Relaxed structures from a DFT study of the reaction AlH(CH3)2* → Al(CH3)2* + H* on Al-terminated Al3Ti(110) precovered with 17.9 Ti per nm²

They can include metastable forms and reference structures, such as a clean host or a free molecule. Learned potentials proposed many of the starting structures, and made any amorphous part.

A slab (Al66Ti43), relaxed in rev-vdW-DF2 with the first 48 atoms held:
109
Lattice="10.842 0 0 -2.7105 12.9145 0 0 0 27.5" pbc="T T F"
Al 1.355 2.152 6
Al 4.066 2.152 6
Al 6.776 2.152 6
Al 9.487 2.152 6
Al -1.355 6.457 6
Al 1.355 6.457 6
Al 4.066 6.457 6
Al 6.776 6.457 6
Al -1.355 10.762 6
Al 1.355 10.762 6
Al 4.066 10.762 6
Al 6.776 10.762 6
Al 0 0 7.355
Ti 2.711 0 7.355
Al 5.421 0 7.355
Ti 8.132 0 7.355
Ti 0 4.305 7.355
Al 2.71 4.305 7.355
Ti 5.421 4.305 7.355
Al 8.132 4.305 7.355
Al 0 8.61 7.355
Ti 2.711 8.61 7.355
Al 5.421 8.61 7.355
Ti 8.131 8.61 7.355
Al 1.355 2.152 8.71
Al 4.066 2.152 8.71
Al 6.776 2.152 8.71
Al 9.487 2.152 8.71
Al -1.355 6.457 8.71
Al 1.355 6.457 8.71
Al 4.066 6.457 8.71
Al 6.776 6.457 8.71
Al -1.355 10.762 8.71
Al 1.355 10.762 8.71
Al 4.066 10.762 8.71
Al 6.776 10.762 8.71
Ti 0 0 10.066
Al 2.711 0 10.066
Ti 5.421 0 10.066
Al 8.132 0 10.066
Al 0 4.305 10.066
Ti 2.71 4.305 10.066
Al 5.421 4.305 10.066
Ti 8.132 4.305 10.066
Ti 0 8.61 10.066
Al 2.711 8.61 10.066
Ti 5.421 8.61 10.066
Al 8.131 8.61 10.066
Al 1.356 2.149 11.443
Al 4.066 2.147 11.415
Al 6.788 2.155 11.39
Al 9.495 2.155 11.41
Al 1.345 6.457 11.415
Al 4.057 6.458 11.394
Al 6.778 6.466 11.419
Al -1.356 10.76 11.425
Al 1.365 10.762 11.44
Al 6.769 10.759 11.443
Al -1.355 6.464 11.455
Al 4.068 10.763 11.493
Ti 8.146 0.016 12.747
Ti 5.422 4.305 12.69
Al 8.144 4.331 12.737
Ti 2.7 8.598 12.746
Al -2.703 12.911 12.748
Ti 2.725 0.006 12.754
Al 5.446 -0.001 12.795
Ti 0.005 4.299 12.783
Al 2.703 4.291 12.751
Al -0.005 8.617 12.774
Al 5.4 8.608 12.784
Ti 8.124 8.601 12.804
Al 4.013 2.197 14.148
Al 6.75 2.237 14.084
Al 9.549 2.176 14.141
Al 1.291 6.435 14.144
Al 4.079 6.386 14.095
Al 6.821 6.394 14.158
Al 6.702 10.727 14.175
Al -1.362 10.762 14.169
Al 1.42 10.776 14.168
Al 1.371 2.124 14.27
Al 9.472 6.47 14.311
Al 4.06 10.761 15.074
Ti 5.37 0.275 15.536
Ti 8.074 0.335 15.516
Ti 8.199 4.203 15.466
Ti 5.381 4.291 15.467
Ti 2.614 4.418 15.492
Ti 2.721 8.308 15.512
Ti 5.513 8.377 15.511
Ti -0.033 8.712 15.512
Ti 8.098 12.855 15.479
Ti 0.025 12.823 15.601
Ti 0.027 4.307 15.701
Ti 8.11 8.767 15.75
Ti 3.902 2.307 16.904
Ti 6.75 2.378 16.913
Ti 6.904 6.221 16.913
Ti 4.067 6.272 16.89
Ti 1.201 6.653 16.947
Ti 1.701 10.622 16.896
Ti -1.375 10.881 16.935
Ti 6.417 10.923 16.91
Ti 1.287 1.769 17.025
Ti 9.584 1.903 16.98
Ti 9.389 6.064 17.069
Ti 4.124 9.428 17.492
Ti 4.007 12.092 17.499
